First-principles data

* WGe2 (I4/mmm), (100) surface, 11.6 Å film: r2SCAN work function 4.88 eV
* B2 ruthenium monosilicide: LDA ΔE_f -0.70 eV/atom [experimental value: RuSi (phase not stated): formation enthalpy = -84.5 kJ/mol (298 K)]